Computed values

| Crystal | Space group | Case | Method | Result |
|---|---|---|---|---|
| BaSrNb2O6 | Fm-3m | neutral O interstitial, 30-atom cell | DFT (PBE) | density of states within about 0.4 eV of the Fermi level 0.220 states/eV per atom |
| anti-CdI2-type ditantalum carbide | - | (10-10)-oriented surface, d_slab = 5.4 Å | DFT (PBEsol) | work function 3.77 eV |